r2SCAN+SOC gives the (010) facet of Al8Ir2Ge (space group C2/m, no. 12) (film thickness 21.4 Å) (remark: doubtful: it includes the strain energy of another functional's geometry) a γ_surf of 1.33 J m⁻².
r2SCAN predicts that the (110) facet of ZnSc2N (space group Cmcm, no. 63) (film thickness 9.3 Å) has a γ_surf of 1.77 J m⁻².
SevenNet-0 (machine-learned potential) gives the (110) facet of Pd3Ti5 (space group P4/mmm, no. 123) (film thickness 10.2 Å) a γ_surf of 1.52 J m⁻².
LDA predicts that the (001) facet of Mo9W2 (space group C2/m, no. 12) (film thickness 10.9 Å) (remark: doubtful: it includes the strain energy of another functional's geometry) has a γ_surf of 3.89 J m⁻².
r2SCAN gives the (001) facet of tetragonal KBH4 (film thickness 13.0 Å) a γ_surf of 0.14 J m⁻².
HSE06 gives the (100) facet of Sn2Ru2Mg (space group P4/mbm, no. 127) (film thickness 11.2 Å) (remark: doubtful: it includes the strain energy of another functional's geometry) a γ_surf of 1.86 J m⁻².
SevenNet-0 (machine-learned potential) predicts that the (101) facet of CuPt3Co2 (space group P4/mmm, no. 123) (film thickness 7.8 Å) has a γ_surf of 1.95 J m⁻².
PBEsol predicts that the (110) facet of Au4GeBi2 (space group P21/m, no. 11) (film thickness 9.0 Å) has a γ_surf of 0.43 J m⁻².
r2SCAN+rVV10 predicts that the (100) surface of TaNb3C2 (space group Pmn21) (7.7 Å film) has a γ_surf of 3.64 J m⁻².
HSE06 predicts that the (001) facet of MnSb2 (space group Pa-3, no. 205) (film thickness 6.5 Å) (remark: doubtful: it includes the strain energy of another functional's geometry) has a γ_surf of 0.51 J m⁻².
PBEsol gives the (0001) facet of hexagonal TbH3O3 (film thickness 3.5 Å) a γ_surf of 0.31 J m⁻².
rev-vdW-DF2 gives the (110) facet of BiRu2Sc (space group Fm-3m, no. 225) (film thickness 9.1 Å) (remark: doubtful: it includes the strain energy of another functional's geometry) a γ_surf of 1.72 J m⁻².
PET-MAD-S 1.6 (machine-learned potential) predicts that the (101) surface of Sc4ZrPd5 (space group P4/mmm) (9.5 Å film) has a γ_surf of 1.77 J m⁻².
LDA (VWN) predicts that the (101) surface of Y3Ru2Ni (space group P4/mmm) (9.6 Å film) (remark: doubtful: it includes the strain energy of another functional's geometry) has a γ_surf of 1.89 J m⁻².
PBEsol gives the (001) facet of In6La5Sr (space group Immm, no. 71) (film thickness 8.3 Å) a γ_surf of 0.90 J m⁻².
r2SCAN predicts that the (001) surface of Ba2TaO4 (space group I4/mmm) (6.6 Å film) has a γ_surf of 0.39 J m⁻².